{"formula": "CNbSnV", "sg": "P3m1, No. 156", "case": "12 GPa", "xc": "GGA-PBEsol", "magnetic moment per atom [μB per atom]": 0.12}